Computed values

2L-WSSe by r2SCAN+rVV10 (remark: this method failed a lab check: work of separation) → work of separation 0.356 J/m2
ceria(111) grown on strontium nitride iodide (0001) by r2SCAN+rVV10 → work of separation 0.23 J/m2, shortest interfacial contact distance 3.50 Å, interfacial dipole energy 0.36 eV
praseodymium dihydride (111) grown on magnesium fluoride (110) by r2SCAN+rVV10 (remark: this method failed a lab check: work of separation) → work of separation 0.67 J/m2
Ba2BiSbO6(0001) grown on scandium oxysulfide (0001) by r2SCAN+rVV10 → work of separation 0.62 J/m2, shortest interfacial contact distance 1.93 Å, interfacial dipole energy -1.45 eV
molybdenum phosphide (10-10) grown on cubic carbon(100) by r2SCAN+rVV10 (remark: this method failed a lab check: work of separation) → work of separation 2.48 J/m2
barium sulfide (100) grown on potassium hexachloropalladate(IV) (100) by r2SCAN+rVV10 → work of separation 0.27 J/m2, shortest interfacial contact distance 2.76 Å, interfacial dipole energy -0.41 eV
F-43m InP(110) on F-43m ZnSe(110) by r2SCAN+rVV10 → work of separation 1.40 J/m2, shortest interfacial contact distance 2.32 Å, dipole at the interface -0.10 eV
molybdenum trioxide (100) grown on sodium pentasulfide (011) by r2SCAN+rVV10 → work of separation 0.28 J/m2, shortest interfacial contact distance 2.47 Å, interfacial dipole energy 1.95 eV